Simulation summary

* Pb3CdS3Se (space group Pmmm): HSEsol (remark: doubtful) m_e* 0.27 mₑ
* Zn5HgS4Se2 (space group P3m1): r2SCAN meta-GGA m_e* 0.16 mₑ
* GaCdNaTe3 (space group Cm): DFT (PBEsol) m_e* 0.13 mₑ
* BaZnOTe (space group P3m1): r2SCAN meta-GGA m_e* 0.18 mₑ
* Al2GaB2P5 (space group R3m): TPSS m_e* 0.40 mₑ
* ZnCs2I3Cl (space group Immm): r2SCAN meta-GGA m_e* 0.50 mₑ
* ordered Ga0.2Al0.8N (space group I4/m): DFT (PBEsol) m_e* 0.44 mₑ
* Sr3As2P (space group P-62m): HSE06 hybrid DFT m_e* 0.20 mₑ